Simulation summary

At the r²SCAN level, Nb$_{4}$VGe$_{3}$ (niobium vanadium germanide) (space group I4/mcm, #140) (remark: metallic, and in good metals electrons carry most of the heat) shows a B/G of 1.72, a longitudinal elastic wave velocity (v$_{l}$) of 6.29 km s⁻¹, a transverse sound velocity of 3.60 km s⁻¹, an average speed of sound of 4.00 km s⁻¹, a θ$_{D}$ of 472 K and a minimum phonon thermal conductivity of 1.2 W/mK.
At the r²SCAN level, LaFeRhGe$_{2}$ (lanthanum iron rhodium germanide) (space group I$\bar{4}$m2, #119) (remark: metallic, and in good metals electrons carry most of the heat) shows a B/G of 2.62, a longitudinal elastic wave velocity (v$_{l}$) of 4.60 km s⁻¹, a transverse sound velocity of 2.31 km s⁻¹, an average speed of sound of 2.59 km s⁻¹, a θ$_{D}$ of 292 K and a minimum phonon thermal conductivity of 0.73 W/mK.
At the r²SCAN level, LaCoIr2Al4 (space group R-3m) (remark: metallic, and in good metals electrons carry most of the heat) shows a B/G of 1.71, a longitudinal elastic wave velocity (v$_{l}$) of 5.06 km s⁻¹, a transverse sound velocity of 2.90 km s⁻¹, an average speed of sound of 3.22 km s⁻¹, a θ$_{D}$ of 374 K and a minimum phonon thermal conductivity of 0.92 W/mK.
At the r²SCAN level, Ca1 S4 Sr1 Y2 (space group P2/m) (remark: metallic, and in good metals electrons carry most of the heat) shows a B/G of 1.53, a longitudinal elastic wave velocity (v$_{l}$) of 6.02 km s⁻¹, a transverse sound velocity of 3.56 km s⁻¹, an average speed of sound of 3.94 km s⁻¹, a θ$_{D}$ of 413 K and a minimum phonon thermal conductivity of 0.91 W/mK.